Zr2N2O in No. 12, V_Zr× (5-fold site), periodic cell with 30 atoms | r2SCAN+rVV10 | net magnetic moment of the simulation cell (spin only) 2 μB | highest spin magnetic moment among all atomic sites 0.435 μB